First-principles data

| compound | space group | case | theory | remark | result | experiment |
|---|---|---|---|---|---|---|
| HfCu3S4 | P-43m | - | HSEsol | - | density of states within about 0.4 eV of the Fermi energy 0.655 states/eV per atom | - |
| ordered In0.5Al0.25Ga0.25Se | I-42m | - | DFT (LDA) | - | density of states within about 0.4 eV of the Fermi energy 0.109 states/eV per atom; formation energy referenced to the I4/mcm phases of InGaSe2 and InAlSe2 1.136 meV/atom; G_Hill 26.15 GPa; E_VRH 64.09 GPa; highest Γ-point phonon frequency of the simulation cell 387.8 1/cm; ν_H 0.225 | - |
| V4SnTe8 | F-43m | - | PBEsol+SOC | - | density of states within about 0.4 eV of the Fermi energy 0.562 states/eV per atom; largest on-site spin moment 1.053 μ_B; largest single-atom μ_orb (magnitude) 0.003 μ_B | - |
| ordered In0.375Al0.625P0.75Sb0.25 | R3m | - | DFT-PBEsol | - | density of states within about 0.4 eV of the Fermi energy 0.090 states/eV per atom; G_Hill 30.82 GPa; E_VRH 80.15 GPa; C11 110.4 GPa; C12 45.61 GPa; C13 39.63 GPa | - |
| W2TiMoSe8 | Pmm2 | - | DFT-r2SCAN | - | density of states within about 0.4 eV of the Fermi energy 0.293 states/eV per atom | - |
| Co3Ni5 | P2/m | - | PBEsol+SOC | - | density of states within about 0.4 eV of the Fermi energy 1.224 states/eV per atom; largest on-site spin moment 1.690 μ_B; largest single-atom μ_orb (magnitude) 0.079 μ_B | - |
| NiMnCr4Se8 | F-43m | - | DFT (LDA) | doubtful | density of states within about 0.4 eV of the Fermi energy 0.461 states/eV per atom; DOS spin polarization near E_F 61.03 %; largest on-site spin moment 3.831 μ_B | - |
| Ta8Si3C | P-3m1 | - | r²SCAN+SOC | - | density of states within about 0.4 eV of the Fermi energy 0.399 states/eV per atom; formation energy referenced to the P-3m1 phases of Ta2C and Ta2Si 136.5 meV/atom | - |
| MnIr3 | P4/mmm | biaxial ε_∥ = +2.25%, (110) plane | MS1 | not the ground state | density of states within about 0.4 eV of the Fermi energy 0.977 states/eV per atom; largest on-site spin moment 3.205 μ_B | - |
| ordered PbSi0.5Ge1.5 | P3m1 | - | DFT-HSE06 | - | density of states within about 0.4 eV of the Fermi energy 0.090 states/eV per atom | - |
| La3P2 | C2/m | - | DFT-HSE06 | - | density of states within about 0.4 eV of the Fermi energy 0.571 states/eV per atom | - |
| ZnAgIn2Al6 | Amm2 | - | DFT-HSE06 | - | density of states within about 0.4 eV of the Fermi energy 0.292 states/eV per atom; G_Hill 29.02 GPa; E_VRH 75.48 GPa; highest Γ-point phonon frequency of the simulation cell 360.8 1/cm; formation energy referenced to the Cm phases of ZnInAl3 and AgInAl3 -1.592 meV/atom; ν_H 0.300 | - |
| FePt3 | P4/mmm | - | DFT (LDA) | - | density of states within about 0.4 eV of the Fermi energy 0.956 states/eV per atom; largest on-site spin moment 3.165 μ_B | FePt3 (Pm-3m): ordered moment 3.3 μB (for Fe) |
| Au3AsSe4 | I-42m | - | DFT-PBEsol | - | density of states within about 0.4 eV of the Fermi energy 0.469 states/eV per atom; G_Hill 11.70 GPa; E_VRH 33.24 GPa; C11 79.99 GPa; C12 65.27 GPa; C13 65.98 GPa | - |
| rock-salt TiC | Fm-3m | - | v2-sregTM | - | density of states within about 0.4 eV of the Fermi energy 0.153 states/eV per atom | - |
| KTiF2BrCl | I4/mmm | - | MS-PBEl | - | density of states within about 0.4 eV of the Fermi energy 0.343 states/eV per atom; DOS spin polarization near E_F 99.94 %; largest on-site spin moment 0.971 μ_B | - |
| ZrSnTaSe4Te2 | Cm | - | DFT-r2SCAN | - | density of states within about 0.4 eV of the Fermi energy 0.281 states/eV per atom; G_Hill 10.83 GPa; E_VRH 27.12 GPa; highest Γ-point phonon frequency of the simulation cell 240.6 1/cm; ν_H 0.252; longitudinal wave velocity of the polycrystalline aggregate 2.321 km s⁻¹ | - |
| La2CuOsSi6 | Amm2 | - | DFT-r2SCAN | - | density of states within about 0.4 eV of the Fermi energy 0.311 states/eV per atom; highest Γ-point phonon frequency of the simulation cell 407.3 1/cm; formation energy referenced to the I4mm phases of LaCuSi3 and LaOsSi3 -23.59 meV/atom | - |
| C4Nb5Mo3 | Cm | - | vdW-DF-cx | - | density of states within about 0.4 eV of the Fermi energy 0.446 states/eV per atom | - |
| ordered Si0.625Ge0.375 | P1 | - | DFT-PBEsol | - | density of states within about 0.4 eV of the Fermi energy 0.190 states/eV per atom; highest Γ-point phonon frequency of the simulation cell 431.7 1/cm; ΔH_mix from the Ia-3 end members Si and Ge 15.93 meV/atom | - |
| BaRu2P2 | Fmmm | - | HSE12+SOC | - | density of states within about 0.4 eV of the Fermi energy 0.213 states/eV per atom | - |
| ScAlGe | P21/m | - | DFT (LDA) | - | density of states within about 0.4 eV of the Fermi energy 0.343 states/eV per atom | - |
| ordered In0.5Ga0.5Sb0.5As0.5 | P4/nmm | - | DFT (LDA) | doubtful | density of states within about 0.4 eV of the Fermi energy 0.385 states/eV per atom | - |
| HfPtNiZn | Imm2 | - | r²SCAN+rVV10 | - | density of states within about 0.4 eV of the Fermi energy 0.554 states/eV per atom | - |
| Ti2MoNi | Cmmm | - | DFT-HSE06 | - | density of states within about 0.4 eV of the Fermi energy 0.612 states/eV per atom | - |
| Ba2Ca4Sr3Mg3 | C2/m | - | optB86b-vdW | - | density of states within about 0.4 eV of the Fermi energy 1.149 states/eV per atom | - |
| ordered TaMoSe2.5Te1.5 | P3m1 | - | optB88-vdW | - | density of states within about 0.4 eV of the Fermi energy 0.427 states/eV per atom; DOS spin polarization near E_F -0.59 %; largest on-site spin moment 0.113 μ_B | - |
| Ir4PdAuZn6 | I4/mmm | uniaxial strain ε = +2% along [001] | DFT-r2SCAN | - | density of states within about 0.4 eV of the Fermi energy 0.439 states/eV per atom; strain energy per atom 2.312 meV/atom; uniaxial normal stress (compression negative) 2.497 GPa | - |
| Ti2BiSbAs2 | Cm | - | r²SCAN+rVV10 | - | density of states within about 0.4 eV of the Fermi energy 0.323 states/eV per atom; formation energy referenced to the Fmm2 phases of Ti2BiSb3 and Ti2BiAs3 9.206 meV/atom | - |
| NbWRu6Si4 | I4/mmm | +1% uniaxial strain along [001], other dimensions held | DFT-r2SCAN | - | density of states within about 0.4 eV of the Fermi energy 0.484 states/eV per atom; strain energy per atom 1.764 meV/atom; uniaxial normal stress (compression negative) 4.170 GPa | - |
| Sr6Ir3ZnCd2 | Cm | - | DFT-HSE06 | - | density of states within about 0.4 eV of the Fermi energy 0.523 states/eV per atom; formation energy referenced to the R3m phases of Sr2IrZn and Sr2IrCd -2.318 meV/atom | - |
| Tl2PBi | I-42d | - | DFT-r2SCAN | - | density of states within about 0.4 eV of the Fermi energy 0.153 states/eV per atom; highest Γ-point phonon frequency of the simulation cell 264.1 1/cm | - |